{"formula": "Cd3Zn2Se2Te3", "sg": "R3m", "case": "+1.5% equibiaxial strain in (0001), other strain components zero", "xc": "GGA-PBEsol", "wavenumber of the lowest-lying optical phonon at the Brillouin zone centre (negative if imaginary) [1/cm]": 24.51}